HSE06 gives the IrCo₄Ni₃(112̄0) surface (space group P3m1, no. 156) (5.1 Å slab) a work function of 4.46 eV. PBEsol predicts that the (010) surface of Zr2TiN (space group Immm) (6.1 Å film) has a DOS within ~0.2 eV of E_F of 0.776 states/eV per atom. HSE12s predicts that the (10-10) surface of NbV2 (space group P63/mmc) (4.4 Å film) has a DOS within ~0.2 eV of E_F of 1.074 states/eV per atom. LDA predicts that Co2Al3Si (space group Fd-3m) (remark: doubtful: it includes the strain energy of another functional's geometry) has a heat of formation of -0.59 eV/atom.